An O_i^0 center in Ba2TiRuO6 [I4/mmm] (periodic cell with 30 atoms) was studied in HSE, where its net μ_spin per cell equals 6 μ_B and its max. atomic spin moment m_s equals 1.247 μ_B.
Within HSE, a Gd_Cd center in hawleyite (CdS) (substitution level 1/16) (remark: doubtful) is found to have a net μ_spin per cell of 6.25 μ_B and a max. atomic spin moment m_s of 7.018 μ_B.
Within HSEsol, a neutral Mg vacancy (site 2 of 2) in Mg4Ta3MnN8 [R-3m] (32-atom cell) is found to have a net μ_spin per cell of 9.768 μ_B and a max. atomic spin moment m_s of 4.175 μ_B.
A neutral Cl interstitial in W6PCl17 [Imm2] (24-atom cell) was studied in MS0, where its net μ_spin per cell equals 1 μ_B and its max. atomic spin moment m_s equals 0.849 μ_B.
A Rh_Si center (4-fold site) in benitoite-type BaSi4O9 (substitution level 1/8) was studied in r²SCAN+D3(BJ)-ATM, where its net μ_spin per cell equals 1 μ_B and its max. atomic spin moment m_s equals 0.470 μ_B.
Within r²SCAN+rVV10, a La_i^0 center in CsLaPbF6 [P3] (periodic cell with 27 atoms) (remark: doubtful) is found to have a net μ_spin per cell of 0.333 μ_B and a max. atomic spin moment m_s of 0.060 μ_B.
Within r²SCAN, a Cu_Sn center in ilmenite ZnSnO3 (substitution level 1/8) is found to have a net μ_spin per cell of 1 μ_B and a max. atomic spin moment m_s of 0.605 μ_B.
Within DFT-LDA, Ta substituting for Zn in chalcopyrite ZnSnAs2 [I-42d] (10% Ta) is found to have a net μ_spin per cell of 1.038 μ_B and a max. atomic spin moment m_s of 0.391 μ_B.
Within r²SCAN+D3(BJ), a Te_I center (next to 1 Li and 2 Sc) in LiScI4 [C2/m] (substitution level 1/24) is found to have a net μ_spin per cell of 1 μ_B and a max. atomic spin moment m_s of 0.506 μ_B.
A Ni_Cr center in HCrO2 [Pc] (substitution level 1/12) was studied in vdW-DF (remark: doubtful: the moment doesn't fit the electron count, so bands are partly filled on this k-mesh), where its net μ_spin per cell equals 1.19 μ_B and its max. atomic spin moment m_s equals 2.701 μ_B.
A V_Ge^0 center in SrCoGe2 [R-3m] (periodic cell with 32 atoms) was studied in r²SCAN+rVV10 (remark: doubtful), where its net μ_spin per cell equals 7.627 μ_B.
Within DFT-LDA, a Si_B center in SrB2F8 [C2/m] (substitution level 1/8) is found to have a net μ_spin per cell of 1 μ_B and a max. atomic spin moment m_s of 0.583 μ_B.